Computed values

At the DFT (r2SCAN) level, NaLiPbGeBr3Cl3 (R3) (1 + 1 superlattice) (remark: doubtful) shows a mean electron mass of 0.94 electron masses.
According to DFT (LDA), CuCNSe (#160) has a mean electron mass of 0.42 electron masses.
At the TASK level, InAlSe3 (#160) shows a mean electron mass of 0.50 electron masses.
At the optB88-vdW+U+SOC level, gadolinium orthovanadate (#141) shows a mean electron mass of 1.17 electron masses.
At the DFT (PBEsol) level, RbBrCl2 (#166) shows a mean electron mass of 0.96 electron masses.
According to PBEsol+U, Gd2VAsO8 (I-4m2) (1 + 1 superlattice) has a mean electron mass of 1.94 electron masses.
According to DFT (r2SCAN), Mg3ZnSe2Te2 (#25) has a mean electron mass of 0.21 electron masses.
According to MS1, Rb2Al2AsP (#13) (superlattice period 2 + 2) has a mean electron mass of 0.44 electron masses.
According to PBEsol+D3, BaLiCuO2 (#74) (superlattice period 1 + 1) has a mean electron mass of 0.48 electron masses.
At the DFT (r2SCAN) level, xenotime-type gadolinium orthoarsenate shows a mean electron mass of 0.44 electron masses.
At the hybrid DFT (HSE06) level, Ca2Mg4Se3S3 (#10) (superlattice period 1 + 1) (remark: doubtful) shows a mean electron mass of 0.42 electron masses.
At the WC level, Sc2InAlN4 (#6) shows a mean electron mass of 0.25 electron masses.
According to DFT (r2SCAN), RhSnS (P21/c) (remark: doubtful: the gap is so narrow that the bands may be inverted) has a mean electron mass of 2.79 electron masses.
At the r2SCAN+D3(BJ) level, In2SeSH2 (P1) (1 + 1 superlattice) shows a mean electron mass of 0.30 electron masses.
According to mTASK, Cs2Au2TeSe (#12) (superlattice period 2 + 2) has a mean electron mass of 0.71 electron masses.
At the DFT (r2SCAN) level, TiGeO4 (#4) (superlattice period 2 + 2) (remark: doubtful) shows a mean electron mass of 2.74 electron masses.
At the vdW-DF2 level, SrYO2I (#107) shows a mean electron mass of 0.90 electron masses.
At the DFT (r2SCAN) level, KBiSTe (#11) shows a mean electron mass of 0.21 electron masses.
At the DFT (r2SCAN) level, In3Ga3P4As2 (#21) (superlattice period 1 + 1) shows a mean electron mass of 0.08 electron masses.
At the DFT (r2SCAN) level, monoclinic Cu2SiS3 shows a mean electron mass of 0.27 electron masses.
According to mTASK, Rb2TeSeS4 (#1) has a mean electron mass of 1.04 electron masses.
At the DFT (r2SCAN) level, YAuO2 (#194) shows a mean electron mass of 0.47 electron masses.
According to DFT (PBEsol), PTeS2 (#1) has a mean electron mass of 0.44 electron masses.
According to optB88-vdW, KNaCu2Se2 (#164) has a mean electron mass of 0.08 electron masses.